Simulation summary

According to GGA-PBEsol, CaZnOTe (P63mc) has a zero-frequency electronic refractive index (directional average) of 2.573.

At the GGA-PBEsol level, BaAuO2 (C2/m) shows a zero-frequency electronic refractive index (directional average) of 2.462.